DFT results

- AlCr5 (P4/mmm, No. 123), (110) facet, 6.1 Å slab: MACE-MPA-0 (machine-learned potential) surface formation energy 2.54 J/m^2
- InCr4GeC2 (P-6m2, No. 187), neutral In_i, 32-site supercell: r2SCAN meta-GGA (remark: doubtful: the result may have an error that comes from the set-up or the analysis) maximum atomic displacement in the host lattice 3.923 Å
- SrSbO2Cl (Cmcm, No. 63): vdW-DF2 reciprocal of the direction-averaged inverse hole effective mass 2.629 mₑ
- VSe5, Ti substituting for V in a sheet, 1 in 6: r2SCAN meta-GGA (remark: doubtful) workfunction 4.60 eV
- Co5CrAs (P4/mmm, No. 123), Ni_Co (12-fold site), substituted fraction x = 1/20: r2SCAN meta-GGA (remark: doubtful) ΔE_sub -0.05 eV
- La2Pd2ZnSn (Pmc21): HSEsol calculated electronic band gap 0.00 eV
- Ag3Cu2Pt (Cm, No. 8): r2SCAN meta-GGA volume 15.0 Å³/atom
- 1T-NiLi2O2, (0001) facet, 14.8 Å slab: HSE06 hybrid DFT net magnetization 0.40 μB/atom